DFT results

crystal & space group & functional & result \\
\hline
Ba2MnIr3O12 & #166 & DFT (r2SCAN) & electronic density of states N(EF) with SO coupling 0.22 per eV per atom \\
Ba6IrTe2I3 & #12 & r2SCAN+rVV10 & electronic density of states N(EF) with SO coupling 0.31 per eV per atom \\
La4NiPt & #11 & DFT (r2SCAN) & electronic density of states N(EF) with SO coupling 0.91 per eV per atom; binding energy per atom relative to free atoms (SOC included) 4.71 eV per atom \\
LiIrTeO6 & P-31c & DFT (r2SCAN) & electronic density of states N(EF) with SO coupling 0.18 per eV per atom \\
LiMgHgBi & #216 & DFT (r2SCAN) & electronic density of states N(EF) with SO coupling 0.019 per eV per atom \\
Sr9Pb3N2 & #164 & DFT (r2SCAN) & electronic density of states N(EF) with SO coupling 0.38 per eV per atom \\
Cs2YbCdBi2 & #115 & r2SCAN+rVV10 & electronic density of states N(EF) with SO coupling 0.39 per eV per atom \\
Lu2Ir2O7 pyrochlore & - & DFT (r2SCAN) & electronic density of states N(EF) with SO coupling 0.29 per eV per atom \\
Y2AuAl3 & #8 & DFT (r2SCAN) & electronic density of states N(EF) with SO coupling 0.47 per eV per atom \\
Hf7P4 & C2/m & DFT (r2SCAN) & electronic density of states N(EF) with SO coupling 0.45 per eV per atom \\
Ti3Te4 & #12 & DFT (r2SCAN) & electronic density of states N(EF) with SO coupling 0.63 per eV per atom \\
Cs2IrI2Cl4 & #139 & r2SCAN+rVV10 & electronic density of states N(EF) with SO coupling 0.16 per eV per atom \\
Ca6Pb2N & Fm-3m & DFT (r2SCAN) & electronic density of states N(EF) with SO coupling 0.014 per eV per atom \\
Na2SrZnBi2 & #26 & r2SCAN+rVV10 & electronic density of states N(EF) with SO coupling 0.008 per eV per atom \\
PbSn3Po4 & #65 & r2SCAN+rVV10 & electronic density of states N(EF) with SO coupling 0.011 per eV per atom \\
MnIrCl6 & C2 & r2SCAN+U+rVV10 & electronic density of states N(EF) with SO coupling 0.19 per eV per atom \\
BiIrO4 & #15 & DFT (r2SCAN) & electronic density of states N(EF) with SO coupling 0.31 per eV per atom \\
La3CoBi & #65 & r2SCAN+rVV10 & electronic density of states N(EF) with SO coupling 0.77 per eV per atom \\
Ba3YIr2O9 & #164 & DFT (r2SCAN) & electronic density of states N(EF) with SO coupling 0.25 per eV per atom \\
Ta2Ru3Sn & Pmmm & DFT (r2SCAN) & electronic density of states N(EF) with SO coupling 0.66 per eV per atom \\
K2PaIrO6 & #225 & DFT (r2SCAN) & electronic density of states N(EF) with SO coupling 0.27 per eV per atom \\
Ag2IrBr4F2 & C2/m & r2SCAN+rVV10 & electronic density of states N(EF) with SO coupling 0.13 per eV per atom \\
MnIrO4 & #14 & r2SCAN+U & electronic density of states N(EF) with SO coupling 0.10 per eV per atom \\